Relaxed structures from a DFT study of these cases:
- P on Si's site with added H near the interface of nitrided SiO2 on 4H-SiC(11-20)
- P on Si's site near the interface of nitrided SiO2 on 4H-SiC(11-20)

They can include metastable forms and reference structures, such as a clean host or a free molecule. Learned potentials proposed many of the starting structures, and made any amorphous part.

A periodic cell (C68H4N12O60PSi106, charge +1), relaxed in r2SCAN:
251
Lattice="10.6618 0 0 0 10.0772 0 0.2082 1.0451 27.3764" pbc="T T T"
Si 2.631 0.173 0.592
C 2.721 2.133 0.559
Si 0.946 2.883 0.629
Si 8.013 0.403 0.721
Si 9.947 5.388 0.675
Si 6.193 7.819 0.706
C 6.299 9.692 0.699
Si 6.265 2.856 0.776
Si 4.584 5.289 0.771
Si 0.931 7.845 0.767
N 7.85 2.153 0.908
N 0.872 4.645 0.851
N 6.208 4.608 0.897
N 4.62 7.04 0.907
N 10.005 7.138 0.9
N 1.001 9.608 0.85
C 0.038 2.131 2.131
C 8.931 4.67 2.122
C 3.614 9.662 2.127
Si 0.071 0.242 2.165
Si 5.372 0.266 2.194
C 5.344 2.149 2.243
Si 3.579 2.747 2.195
Si 8.909 2.78 2.17
C 3.579 4.644 2.217
Si 1.816 5.276 2.197
Si 7.161 5.287 2.192
C 1.87 7.157 2.22
C 7.2 7.175 2.153
Si 3.641 7.756 2.203
Si 8.975 7.802 2.176
C 8.958 9.703 2.156
Si 2.715 0.221 3.704
Si 8.066 0.251 3.728
C 2.691 2.121 3.726
C 8.06 2.153 3.749
Si 0.915 2.755 3.716
C 0.931 4.647 3.747
Si 9.818 5.285 3.72
Si 0.953 7.797 3.749
Si 6.293 7.801 3.728
C 0.935 9.689 3.74
C 6.283 9.693 3.728
Si 6.268 2.77 3.757
C 6.281 4.663 3.759
Si 4.49 5.277 3.755
C 4.513 7.178 3.766
C 9.826 7.186 3.75
Si 0.057 0.243 5.276
Si 5.39 0.242 5.265
C 0.047 2.136 5.275
C 5.378 2.137 5.289
Si 3.596 2.753 5.268
Si 8.936 2.764 5.282
C 3.6 4.643 5.29
C 8.935 4.654 5.274
Si 1.822 5.275 5.279
Si 7.161 5.285 5.284
C 1.837 7.173 5.289
C 7.17 7.18 5.281
Si 3.615 7.8 5.284
Si 8.945 7.803 5.281
C 3.61 9.688 5.264
C 8.941 9.691 5.277
C 2.713 2.136 6.821
C 8.045 2.14 6.829
Si 0.937 2.759 6.811
Si 6.268 2.764 6.817
C 0.938 4.648 6.824
C 6.27 4.653 6.829
Si 4.492 5.279 6.819
Si 9.827 5.282 6.81
C 4.499 7.176 6.83
C 9.831 7.176 6.825
Si 0.945 7.8 6.815
Si 6.275 7.802 6.81
C 0.943 9.688 6.827
C 6.274 9.689 6.814
Si 2.718 10.32 6.806
Si 8.052 10.323 6.81
Si 5.382 10.325 8.338
C 5.378 2.141 8.357
C 10.712 2.135 8.361
Si 3.6 2.762 8.358
Si 8.936 2.759 8.36
C 8.936 4.648 8.36
C 3.602 4.651 8.363
Si 1.825 5.279 8.354
Si 7.162 5.28 8.354
C 1.831 7.175 8.357
C 7.169 7.175 8.36
Si 3.606 7.803 8.353
Si 8.945 7.801 8.351
C 3.606 9.692 8.36
C 8.942 9.688 8.359
Si 10.719 10.32 8.364
C 2.71 2.139 9.916
C 8.042 2.137 9.91
Si 0.929 2.756 9.899
Si 6.265 2.759 9.886
C 0.936 4.646 9.9
C 6.27 4.655 9.902
Si 4.493 5.28 9.889
Si 9.82 5.272 9.894
C 4.506 7.179 9.901
C 9.828 7.17 9.898
Si 0.954 7.797 9.888
Si 6.269 7.812 9.867
C 0.945 9.686 9.925
C 6.277 9.69 9.878
Si 2.719 10.321 9.9
Si 8.057 10.322 9.889
C 5.383 2.135 11.428
C 10.702 2.133 11.445
C 8.918 4.646 11.45
C 3.62 4.662 11.438
Si 1.83 5.266 11.427
Si 7.143 5.266 11.438
C 1.856 7.175 11.419
Si 3.629 7.81 11.427
Si 8.98 7.811 11.43
C 8.942 9.693 11.44
Si 5.388 10.315 11.394
Si 8.917 2.743 11.457
Si 3.589 2.762 11.457
C 7.146 7.202 11.453
C 3.609 9.697 11.457
Si 10.723 10.314 11.473
P 6.324 7.794 12.949
C 6.298 9.622 12.949
C 2.666 2.145 13.044
C 8.01 2.111 13.04
Si 0.888 2.723 13.013
Si 6.249 2.754 12.978
C 0.931 4.627 12.98
C 6.262 4.647 13.013
Si 4.486 5.272 12.995
Si 9.844 5.281 12.96
C 4.619 7.189 13.016
C 9.891 7.173 12.964
Si 1.008 7.795 12.972
Si 2.705 10.339 13.008
Si 8.088 10.292 13.005
C 0.952 9.68 13.083
N 2.057 7.102 14.214
N 7.279 7.17 14.204
N 10.569 2.01 14.328
N 5.229 2.118 14.253
N 3.5 4.626 14.312
N 9.012 9.586 14.347
Si 1.884 5.371 14.412
Si 8.938 7.839 14.422
Si 5.347 10.437 14.392
Si 8.981 2.761 14.542
Si 3.645 2.866 14.476
C 8.981 4.675 14.54
Si 7.222 5.364 14.454
Si 3.611 7.828 14.5
C 3.652 9.684 14.486
Si 10.608 10.336 14.577
H 3.146 10.037 15.396
O 6.368 10.082 15.574
O 0.899 5.196 15.718
O 9.564 7.108 15.746
H 8.398 2.274 15.81
O 6.444 4.985 15.804
Si 9.954 5.504 15.925
O 4.213 7.316 15.908
O 3.152 2.521 16
O 0.445 9.888 16.082
O 4.151 4.684 17.125
Si 5.73 5.058 17.244
Si 6.404 10.012 17.168
Si 3.335 3.32 17.426
O 9.523 5.054 17.41
Si 4.638 7.6 17.449
O 5.133 9.127 17.616
O 7.779 9.329 17.591
O 6.411 1.421 17.739
Si 0.532 9.972 17.727
O 5.837 6.569 17.791
O 0.381 1.447 18.11
O 1.894 3.573 18.075
O 6.417 3.993 18.229
O 1.96 9.444 18.267
O 4.228 2.503 18.509
O 3.407 7.338 18.451
O 10.081 9.135 18.567
Si 5.838 2.56 18.709
Si 0.936 2.658 19.014
Si 9.861 5.02 18.998
Si 8.529 9.271 19.021
O 0.421 6.043 19.31
Si 2.739 8.509 19.348
O 10.31 3.532 19.437
O 7.881 8.012 19.792
O 8.602 5.484 19.91
O 8.27 10.582 19.942
O 3.951 9.297 20.06
O 6.32 2.321 20.21
O 1.807 2.146 20.267
O 1.773 7.909 20.497
Si 0.65 6.784 20.742
Si 8.42 6.858 20.778
Si 7.212 1.197 20.968
O 9.89 7.4 21.229
Si 4.561 9.773 21.478
O 6.146 10.142 21.451
Si 2.346 1.826 21.746
O 3.744 1.037 21.825
O 1.03 5.704 21.891
O 7.452 6.623 22.036
O 8.057 1.957 22.122
O 1.175 0.96 22.465
O 4.301 8.582 22.538
O 2.642 3.162 22.617
O 9.684 4.108 22.638
O 7.002 4.213 22.938
Si 8.327 3.274 23.039
Si 0.18 5.149 23.161
Si 6.832 5.789 23.298
O 5.297 6.301 23.559
Si 4.938 7.879 23.843
O 10.173 6.36 23.966
O 6.392 8.529 24.054
Si 1.021 10.836 24.064
Si 2.315 3.387 24.187
O 1.206 4.543 24.242
O 10.133 10.713 24.433
O 1.91 9.582 24.52
O 8.588 2.787 24.569
O 7.686 5.979 24.671
O 1.647 2.054 24.812
O 8.886 8.257 25.046
O 7.559 10.523 25.017
O 3.603 3.74 25.081
Si 9.094 6.657 25.111
O 4.009 8.22 25.138
Si 8.896 1.33 25.191
Si 7.431 8.933 25.194
Si 2.85 9.17 25.766
Si 4.043 3.994 26.61
O 9.535 6.122 26.577
O 6.906 8.397 26.622
O 3.391 10.49 26.613
O 9.173 1.317 26.779
O 5.595 3.475 26.827
H 0.407 3.616 26.775
O 4.11 5.622 26.841
O 1.887 8.368 26.795
H 5.969 11.083 27.184

A periodic cell (C68H4N12O60PSi106, charge -1), relaxed in r2SCAN:
251
Lattice="10.6618 0 0 0 10.0772 0 0.2082 1.0451 27.3764" pbc="T T T"
Si 2.63 0.18 0.596
C 2.718 2.144 0.558
Si 0.942 2.896 0.636
Si 8.008 0.417 0.726
Si 9.943 5.399 0.684
Si 6.193 7.831 0.711
C 6.295 9.705 0.697
Si 6.261 2.87 0.784
Si 4.581 5.302 0.778
Si 0.929 7.854 0.773
N 0.998 9.618 0.845
N 7.847 2.168 0.906
N 6.206 4.623 0.896
N 0.87 4.659 0.851
N 4.616 7.055 0.901
N 10.001 7.151 0.896
C 0.034 2.144 2.129
C 8.926 4.685 2.124
C 7.197 7.189 2.15
C 3.611 9.676 2.124
Si 0.068 0.255 2.169
Si 5.368 0.281 2.198
C 5.34 2.164 2.243
Si 3.575 2.761 2.202
Si 8.904 2.794 2.178
C 3.575 4.659 2.217
Si 1.811 5.289 2.206
Si 7.156 5.302 2.2
C 1.866 7.171 2.22
Si 3.638 7.77 2.207
Si 8.972 7.816 2.182
C 8.954 9.718 2.154
Si 2.71 0.238 3.711
Si 8.06 0.267 3.737
C 2.685 2.137 3.723
C 8.056 2.17 3.749
Si 0.909 2.771 3.724
C 0.926 4.664 3.747
Si 9.812 5.302 3.731
C 9.82 7.204 3.749
Si 6.289 7.818 3.732
C 0.929 9.706 3.736
C 6.277 9.711 3.723
Si 6.263 2.787 3.765
C 6.277 4.681 3.758
Si 4.486 5.293 3.764
C 4.508 7.195 3.761
Si 0.948 7.813 3.757
Si 0.05 0.26 5.285
Si 5.384 0.262 5.271
C 0.041 2.154 5.273
C 5.372 2.157 5.286
Si 3.59 2.773 5.277
Si 8.929 2.782 5.294
C 3.595 4.662 5.288
C 8.93 4.672 5.275
Si 1.816 5.294 5.289
Si 7.154 5.305 5.295
C 1.829 7.191 5.285
C 7.164 7.199 5.269
Si 3.608 7.818 5.289
Si 8.938 7.821 5.291
C 3.603 9.707 5.258
C 8.935 9.71 5.277
Si 2.71 0.263 6.814
Si 8.044 0.265 6.826
C 2.707 2.156 6.816
C 8.039 2.16 6.829
Si 0.93 2.779 6.821
Si 6.262 2.787 6.828
C 0.932 4.667 6.822
C 6.266 4.676 6.829
Si 4.487 5.301 6.83
Si 9.82 5.302 6.827
C 4.49 7.197 6.82
C 9.822 7.197 6.824
Si 0.936 7.818 6.825
Si 6.267 7.823 6.811
C 0.935 9.708 6.823
C 6.266 9.712 6.804
C 7.154 7.204 8.335
C 3.598 9.715 8.349
Si 5.378 10.35 8.345
C 5.374 2.168 8.352
C 10.705 2.155 8.356
Si 3.596 2.786 8.367
Si 8.928 2.78 8.379
C 3.6 4.673 8.36
C 8.931 4.67 8.362
Si 1.82 5.299 8.366
Si 7.157 5.314 8.373
C 1.82 7.195 8.351
Si 3.598 7.824 8.36
Si 8.927 7.819 8.368
C 8.932 9.709 8.362
Si 10.707 10.338 8.375
C 2.705 2.163 9.906
C 8.038 2.157 9.916
Si 0.924 2.774 9.909
Si 6.263 2.805 9.896
C 0.933 4.662 9.896
C 6.278 4.693 9.911
Si 4.498 5.31 9.901
Si 9.814 5.293 9.918
C 4.491 7.206 9.884
C 9.805 7.189 9.901
Si 0.924 7.812 9.894
Si 6.262 7.835 9.881
C 0.932 9.704 9.916
C 6.266 9.722 9.864
Si 2.706 10.344 9.903
Si 8.046 10.339 9.915
C 10.702 2.139 11.441
C 5.38 2.207 11.414
C 3.629 4.693 11.437
Si 1.836 5.29 11.432
C 1.817 7.193 11.398
C 7.138 7.23 11.404
Si 3.6 7.831 11.42
C 3.597 9.729 11.432
Si 5.377 10.384 11.381
Si 3.596 2.803 11.452
Si 8.915 2.757 11.483
C 8.923 4.655 11.458
Si 7.152 5.319 11.487
Si 8.947 7.809 11.473
C 8.933 9.7 11.457
Si 10.71 10.315 11.486
C 4.532 7.228 12.94
P 6.264 7.896 12.923
C 6.255 9.756 12.877
C 2.676 2.156 13.024
Si 0.901 2.725 13.012
Si 6.274 2.814 12.998
C 0.95 4.631 12.969
Si 4.534 5.322 13.002
Si 9.849 5.275 12.989
C 9.848 7.162 12.993
Si 0.971 7.775 12.978
Si 2.702 10.346 12.994
C 8.029 2.121 13.063
C 6.32 4.717 13.079
C 0.955 9.665 13.073
Si 8.075 10.277 13.052
N 5.229 2.146 14.24
N 2.045 7.086 14.202
N 10.613 1.967 14.317
N 3.539 4.633 14.297
Si 5.347 10.469 14.347
Si 1.93 5.353 14.399
N 9.023 9.547 14.387
Si 3.66 2.883 14.452
Si 3.601 7.827 14.452
C 3.655 9.692 14.469
Si 9.047 2.74 14.559
C 9.105 4.601 14.585
Si 8.988 7.736 14.626
Si 10.606 10.3 14.564
Si 7.355 5.349 14.684
N 7.606 6.929 15.071
H 3.146 10.046 15.375
O 6.362 10.124 15.548
O 1.051 5.04 15.745
O 10.115 7.13 15.726
H 8.474 2.216 15.819
O 6.467 4.585 15.843
Si 10.123 5.493 15.916
O 4.199 7.296 15.867
O 3.138 2.507 15.969
O 0.482 9.892 16.085
Si 6.447 9.976 17.122
O 4.156 4.631 17.156
Si 5.761 4.931 17.231
Si 3.327 3.274 17.398
O 9.622 5.05 17.404
Si 4.707 7.524 17.378
O 5.228 9.038 17.602
O 7.853 9.35 17.555
O 5.883 6.467 17.703
Si 0.569 9.929 17.71
O 6.421 1.357 17.783
O 1.901 3.533 18.086
O 0.405 1.39 18.159
O 2.002 9.398 18.253
O 6.367 3.943 18.359
O 3.498 7.299 18.441
O 4.195 2.41 18.48
O 10.127 9.1 18.587
Si 5.798 2.484 18.727
Si 0.953 2.622 19.02
Si 9.918 4.997 18.979
Si 8.565 9.257 18.989
O 0.489 6.002 19.328
Si 2.807 8.466 19.309
O 10.336 3.506 19.457
O 7.914 7.995 19.767
O 8.662 5.47 19.903
O 3.996 9.281 20.049
O 8.284 10.546 19.951
O 6.247 2.219 20.245
O 1.829 2.131 20.288
O 1.846 7.876 20.483
Si 0.703 6.773 20.732
Si 8.468 6.848 20.747
Si 7.213 1.145 20.966
O 9.936 7.391 21.213
Si 4.585 9.738 21.474
O 6.177 10.079 21.503
O 3.761 0.996 21.844
Si 2.373 1.801 21.751
O 1.067 5.71 21.912
O 7.5 6.619 22.02
O 8.065 1.943 22.104
O 1.19 0.954 22.482
O 4.298 8.55 22.538
O 2.677 3.134 22.632
O 9.699 4.105 22.629
O 7.021 4.21 22.916
Si 8.341 3.262 23.01
Si 0.196 5.144 23.155
Si 6.863 5.787 23.27
O 5.324 6.29 23.545
Si 4.945 7.862 23.842
O 10.194 6.35 23.976
O 6.393 8.521 24.062
Si 1.037 10.829 24.076
Si 2.33 3.374 24.192
O 1.21 4.518 24.239
O 10.149 10.71 24.45
O 8.598 2.78 24.546
O 1.922 9.57 24.527
O 7.702 5.97 24.656
O 1.667 2.043 24.829
O 8.89 8.25 25.039
O 7.57 10.518 25.001
O 3.61 3.748 25.087
Si 9.104 6.651 25.109
O 4.015 8.205 25.14
Si 8.902 1.332 25.186
Si 7.437 8.931 25.194
Si 2.861 9.162 25.776
Si 4.042 4.004 26.62
O 9.534 6.128 26.58
O 6.914 8.41 26.625
O 3.396 10.489 26.615
O 9.162 1.333 26.775
O 5.595 3.489 26.829
H 0.409 3.632 26.775
O 4.109 5.634 26.842
O 1.888 8.37 26.8
H 5.965 11.096 27.182
